Simulation summary

Ga2Se2Te [I41md], +3% biaxial strain in the (100) plane by DFT (LDA) -> strain-induced change in total energy 8.558 meV atom⁻¹, mean in-plane stress (negative in compression) 1.602 GPa
Al5PSb4 [I-4], +1.2% (001) biaxial strain by DFT-r2SCAN -> strain-induced change in total energy 2.334 meV atom⁻¹, mean in-plane stress (negative in compression) 1.120 GPa